First-principles data

[hybrid DFT (HSE06)] hexagonal lanthanum oxide (P-3m1), Si substitutional on La complexed with an Y substitutional on La, charge 0, spin 1/2, about Cs symmetry, nucleus: La with 7 O at 2.35 to 2.76 Å, 3.98 Å from the atom with the most spin, mean of 2 alike (remark: this charge is never the stable one; the isotropic part lacks core polarization): principal ¹³⁹La hyperfine coupling of smallest magnitude = 24.4 MHz, lanthanum-139 principal hyperfine constant A2 (second largest in magnitude) = 25.4 MHz, eigenvalue of the ¹³⁹La hyperfine interaction tensor with the largest absolute value = 26.0 MHz